| crystal | system | method | remark | log10 of the rate of crossing the barrier in s⁻¹ (from the gas at 1 Torr, per free site, 150 °C) | log10 of the rate of crossing the barrier in s⁻¹ (from the gas at 1 Torr, per free site, 250 °C) | log10 of the rate of crossing the barrier in s⁻¹ (from the gas at 1 Torr, per free site, 350 °C) | log10 of the rate constant of crossing the barrier in s⁻¹ (from the adsorbed state, 150 °C) | log10 of the rate constant of crossing the barrier in s⁻¹ (from the adsorbed state, 250 °C) | log10 of the rate constant of crossing the barrier in s⁻¹ (from the adsorbed state, 350 °C) |
|---|---|---|---|---|---|---|---|---|---|
| SnF4(001) facet | ligand transfer F* + SiCl2(CH3)2 → Cl* + SiFCl(CH3)2, which hands Cl to a top Sn atom (originally bonded to 6 F), A = 1.65 nm² per surface cell | transition-state theory on rev-vdW-DF2//r2SCAN+rVV10 | r2SCAN+rVV10 missed its lab check on barriers; a higher saddle may lie on the way | -5.5 | -4.5 | -3.8 | 2.1 | 4.2 | 5.6 |